Calculated properties

We ran r2SCAN on HSE06 geometries on the Y_Hf–Cuᵢ complex in baddeleyite-type HfO₂ (charge +1, spin 1/2, about C1 symmetry, nucleus: Cu with 4 O at 1.90 to 1.92 Å and 2 Hf at 2.55 Å, part of the defect and with the most spin) (remark: transition-metal guests' couplings missed their lab check; much of the isotropic part may be the PAW potential's error; the orbital term is left out, and may be large) and found that its isotropic ⁶³Cu hyperfine coupling a is -355 MHz.

When the C_O–Cuᵢ complex in α-Al₂O₃ (charge +1, spin 1, about C1 symmetry, nucleus: Cu with 1 C at 1.89 Å, 5 O at 1.98 to 2.11 Å and 2 Al at 2.21 to 2.27 Å, part of the defect, 1.89 Å from the atom with the most spin) is calculated with DD-PBE0 on HSE06 geometries (remark: transition-metal guests' couplings missed their lab check; much of the isotropic part may be the PAW potential's error; the orbital term is left out, and may be large), the isotropic ⁶³Cu hyperfine coupling a is 93.4 MHz.

We ran PBEsol on HSE06 geometries on the Cu_Si defect in 3C-SiC (3C polytype, charge -2, spin 1/2, about C1 symmetry, nucleus: Cu with 4 C at 2.01 to 2.04 Å, part of the defect and with the most spin) (remark: transition-metal guests' couplings missed their lab check; much of the isotropic part may be the PAW potential's error; the orbital term is left out, and may be large) and found that its isotropic ⁶³Cu hyperfine coupling a is -73.5 MHz.

When the Cu_Zn–Mg_Zn complex in zincite (ZnO) (charge 0, spin 1/2, about C1 symmetry, nucleus: Cu with 4 O at 1.89 to 2.04 Å, part of the defect and with the most spin) is calculated with r2SCAN on HSE06 geometries (remark: transition-metal guests' couplings missed their lab check; much of the isotropic part may be the PAW potential's error; the orbital term is left out, and may be large), the isotropic ⁶³Cu hyperfine coupling a is -191 MHz.

We ran PBEsol on HSE06 geometries on Cu on B's site in BN (F-43m) (charge +1, spin 3/2, about Td symmetry, nucleus: Cu with 4 N at 1.80 Å, part of the defect and with the most spin) (remark: transition-metal guests' couplings missed their lab check; much of the isotropic part may be the PAW potential's error; the orbital term is left out, and may be large) and found that its isotropic ⁶³Cu hyperfine coupling a is -103 MHz.